ZrCaCsF7 (No. 63); HSE06; calculated minimum direct band gap: 8.41 eV